Crystal, Case, Functional, Remark, Result
low-density amorphous structure of InGaZnO₄ at 4.75 grams per cubic centimetre, "In atom (with a share of the trapped electrons; neighbours O at 2.07, 2.30 and 2.31 Å; nearest metal In at 2.80 Å; 1.41 Å from the defect) at an O vacancy holding one H (charge -1; as H on metal; the missing O was bonded to 2 In and 1 Zn; nearest metals In at 1.4 Å, In at 2.4 Å, Zn at 2.6 Å, Ga at 3.1 Å and In at 3.7 Å)", r2SCAN, "such values missed their lab check, which had only other elements; a learned potential made the glass; metals trap two of the electrons, and in HSE06 such forms are almost never as stable as charge +1", QCC C_Q for In-115 -405 MHz; quadrupolar asymmetry parameter η_Q 0.17
SiF adsorbed on Si-terminated C54-TiSi2(111) precovered with 8.8 Si per nm², 1.36 nm² cell, RPBE//rev-vdW-DF2, the same calculation in rev-vdW-DF2 missed its lab check on clean surfaces; an adsorbed state may be short-lived, adsorption energy difference from the bare surface (positive if weaker) 0.28 eV
bare Mo(110), "reaction C5H7O2* + H2 → Hacac + H* at a full inhibitor layer of acetylacetone (enol) (bound by Hacac → C5H7O2* + ½ H2; 3.3 per nm²), 1.54 nm² cell, gas at 10 Pa", transition-state theory on rev-vdW-DF2//r2SCAN+rVV10, r2SCAN+rVV10 missed its lab check on layers' densities and losses; the loss may only thin the layer, "log10 of the net rate per site in s⁻¹ at 150 °C, ignoring competing reactions -6.5; log10 of the net rate per site in s⁻¹ at 250 °C, ignoring competing reactions -4.8; log10 of the net rate per site in s⁻¹ at 350 °C, ignoring competing reactions -3.6; log10 of the net rate per site in s⁻¹ at 450 °C, ignoring competing reactions -2.8"
HfO2/nitrided SiO2 on Si(001), N atom (bonded to 1 Si at 1.69 Å and 3 Hf at 2.05 to 2.65 Å; 0.4 Å into the amorphous SiO2 from the SiO2/HfO2 interface nearest the channel's lower face) in a stack, HSE06 ΔSCF, atoms' shifts narrowly missed their lab check; one small model of the interface, "E_B(N 1s) relative to the Si VBM, calibrated with one experimental line 396.31 eV"